* ordered Hf₀.₇₅Ti₀.₂₅S₁.₂₅Se₀.₇₅ (Cm): rVV10 calculated minimum direct band gap 0.472 eV
* Y₂ScAg₃S₆ (P31m): SCAN+rVV10 V/N 22 A^3/atom
* Cu4Ag4Al (Cm): HSE06 DOS within ~0.4 eV of E_F 0.246 states/eV per atom
* orthorhombic ditungsten carbide, Mo_W center, 1 of 16 replaced: LDA (remark: doubtful: it includes the strain energy of another functional's geometry) substitution energy E_sub -0.2 eV